Simulation summary

Formula  Space group  Method  Result
Mn2NiGe2  Pmc21  r²SCAN  mean atoms-in-molecules (AIM) basin volume for Mn 11.3 Å3; mean atoms-in-molecules (AIM) basin volume for Ni 13.1 Å3; mean atoms-in-molecules (AIM) basin volume for Ge 18.0 Å3
K2TbTmO4  P2/m  r²SCAN  formation energy per atom -3.05 eV atom⁻¹